Simulation summary

## CdTe [F-43m], in shear on (001) along [100], other stresses relaxed
DFT-r2SCAN results
elastic strain energy per atom at a shear strain of 1.4%: 0.4 meV per atom
elastic strain energy per atom at a shear strain of 3.5%: 2.7 meV per atom
elastic strain energy per atom at a shear strain of 7%: 10.8 meV per atom
elastic strain energy per atom at a shear strain of 10.5%: 24.3 meV per atom
elastic strain energy per atom at a shear strain of 14%: 43.3 meV per atom
elastic strain energy per atom at a shear strain of 17.5%: 67.8 meV per atom